DFT results

Formula & System & Method & Remark & Minimum energy thermochemically required for the reaction at 0 K [eV] \\
\hline
dissociative attachment of a free electron to RuF3(NH2) (gas phase, products RuF2(NH2)⁻ and F) & - & B2GP-PLYP-D3(BJ)//ωB97X-D3(BJ) & not checked against measurements; a ground state's spin is unsure & 1.41 \\
gas-phase electron-impact dissociative ionization e + B(SiCl3)Cl2 → BCl2⁺ + SiCl3 + 2e & - & B2GP-PLYP-D3(BJ)//ωB97X-D3(BJ) & not checked against measurements & 11.00 \\
dissociation of an isolated SiHFBrI molecule into SiHBrI and F⁻ upon capture of a free electron & - & ωB97M-V//ωB97X-D3(BJ) & not checked against measurements & 3.10 \\
gas-phase dissociative ionization e⁻ + Sn(vinyl)2 → Sn(vinyl)⁺ + C2H3 + 2 e⁻ & - & PBE0-D3(BJ)//ωB97X-D3(BJ) & not checked against measurements & 9.46 \\
gas-phase electron-impact dissociative ionization e + CH2FCHF2 → CHF2⁺ + CH2F + 2e & parent molecule: 1,1,2-trifluoroethane & ωB97M-V//ωB97X-D3(BJ) & - & 12.60 \\
gas-phase dissociative ionization e⁻ + AsMe2(NHMe) → AsMe2⁺ + NHMe + 2 e⁻ & - & ωB97M-V//ωB97X-D3(BJ) & not checked against measurements & 10.42 \\
gas-phase dissociative ionization e⁻ + Ge(NMe2)4 → Ge(NMe2)3⁺ + NMe2 + 2 e⁻ & - & B2GP-PLYP-D3(BJ)//ωB97X-D3(BJ) & not checked against measurements & 8.67 \\
gas-phase ion-pair formation e⁻ + SiMe(OEt)3 → Si(OEt)3⁺ + CH3⁻ + e⁻ & - & PBE0-D3(BJ)//ωB97X-D3(BJ) & not checked against measurements & 9.94 \\
gas-phase electron-impact dissociative ionization e + ReO2H → ReO2⁺ + H + 2e & - & ωB97M-V//ωB97X-D3(BJ) & not checked against measurements; a ground state's spin is unsure & 12.67 \\
gas-phase dissociative ionization e⁻ + IrCp(NH3) → IrCp + NH3⁺ + 2 e⁻ & - & B2GP-PLYP-D3(BJ)//ωB97X-D3(BJ) & not checked against measurements & 11.69 \\
the gas-phase dissociative ionization e⁻ + RuF(OH) → RuF + OH⁺ + 2 e⁻ & - & CCSD(T)//ωB97X-D3(BJ) & not checked against measurements & 17.19 \\
gas-phase dissociative electron attachment e⁻ + Ni(MeCp)(allyl) → Ni(allyl) + MeCp⁻ & - & ωB97M-V//ωB97X-D3(BJ) & not checked against measurements & 2.09 \\
the gas-phase ion-pair formation e⁻ + SiCl(OMe)2 → Si(OMe)2⁺ + Cl⁻ + e⁻ & - & ωB97M-V//ωB97X-D3(BJ) & not checked against measurements & 7.61 \\
gas-phase ion-pair dissociation e⁻ + RuF(NH2) → Ru(NH2)⁺ + F⁻ + e⁻ & - & r2SCAN-D4//ωB97X-D3(BJ) & not checked against measurements & 9.14 \\
gas-phase ion-pair formation e⁻ + SiH2(OEt) → SiH2⁻ + OEt⁺ (rearranged) + e⁻ & - & PBE0-D3(BJ)//ωB97X-D3(BJ) & not checked against measurements & 8.87 \\
gas-phase ion-pair formation e⁻ + SnCl3(OtBu) → SnCl3⁻ + OtBu⁺ (rearranged) + e⁻ & - & B2GP-PLYP-D3(BJ)//ωB97X-D3(BJ) & not checked against measurements & 4.96 \\
dissociative attachment of a free electron to CHF2I (gas phase, products CHFI⁻ and F) & - & B2GP-PLYP-D3(BJ)//ωB97X-D3(BJ) & not checked against measurements & 3.40 \\
the gas-phase dissociative electron attachment e⁻ + SbCl2(NMe2) → SbCl2⁻ + NMe2 & - & ωB97M-V//ωB97X-D3(BJ) & not checked against measurements; a ground state's spin is unsure & 0.48 \\
gas-phase electron-impact dissociative ionization e + AsH(NH2) → As(NH2)⁺ + H + 2e & - & B2GP-PLYP-D3(BJ)//ωB97X-D3(BJ) & not checked against measurements & 10.27 \\
dissociation of an isolated TiCl3(OCH2CF3) molecule into TiCl2(OCH2CF3) and Cl⁻ upon capture of a free electron & - & B2GP-PLYP-D3(BJ)//ωB97X-D3(BJ) & not checked against measurements & 0.57 \\
the gas-phase dissociative ionization e⁻ + AlCl2(NSi2H6) → AlCl(NSi2H6)⁺ (rearranged) + Cl + 2 e⁻ & - & r2SCAN-D4//ωB97X-D3(BJ) & not checked against measurements & 11.88 \\
dissociative attachment of a free electron to GeHFCl (gas phase, products GeFCl⁻ and H) & - & PBE0-D3(BJ)//ωB97X-D3(BJ) & not checked against measurements & 0.00 \\
gas-phase ion-pair formation e⁻ + CF3NO → CF2NO⁺ (much stretched) + F⁻ + e⁻ & parent molecule: trifluoronitrosomethane & B2GP-PLYP-D3(BJ)//ωB97X-D3(BJ) & not checked against measurements; a ground state's spin is unsure; DFT may falsely share the charge between the ion's pieces & 10.40 \\
dissociative electron ionisation of an isolated CF2ClBr molecule giving neutral CF2Cl, Br⁺ and 2 outgoing electrons & - & ωB97M-V//ωB97X-D3(BJ) & - & 14.45 \\
gas-phase ion-pair formation e⁻ + Te(iPr)Cl → TeCl⁻ + iPr⁺ + e⁻ & - & ωB97M-V//ωB97X-D3(BJ) & not checked against measurements & 7.02 \\
dissociative electron ionisation of an isolated CH2FCl molecule giving neutral CH2Cl, F⁺ and 2 outgoing electrons & - & ωB97M-V//ωB97X-D3(BJ) & - & 22.12 \\
ion-pair dissociation of gaseous Co(NH2) into Co⁺ and NH2⁻ by electron impact & - & CCSD(T)//ωB97X-D3(BJ) & not checked against measurements & 9.63 \\
dissociative electron ionisation of an isolated RuO3F molecule giving neutral RuO3, F⁺ and 2 outgoing electrons & - & CCSD(T)//ωB97X-D3(BJ) & not checked against measurements; some of this molecule's thresholds have a large triples correction & 20.09 \\
gas-phase dissociative ionization e⁻ + NHtBu → NtBu + H⁺ + 2 e⁻ & parent molecule: tert-butylaminyl radical & r2SCAN-D4//ωB97X-D3(BJ) & not checked against measurements & 17.18 \\
gas-phase dissociative electron attachment e⁻ + ZnEt(OEt) → ZnEt⁻ + OEt & - & ωB97M-V//ωB97X-D3(BJ) & not checked against measurements; a structure keeps a stray imaginary mode & 2.84 \\
the gas-phase ion-pair formation e⁻ + Au(PF3) → Au⁺ + PF3⁻ + e⁻ & - & ωB97M-V//ωB97X-D3(BJ) & not checked against measurements; unsure, as CCSD(T) disagrees & 9.89 \\
gas-phase dissociative electron attachment e⁻ + IrCp(N2) → Ir(N2)⁻ + Cp & - & r2SCAN-D4//ωB97X-D3(BJ) & not checked against measurements; a ground state's spin is unsure & 2.23 \\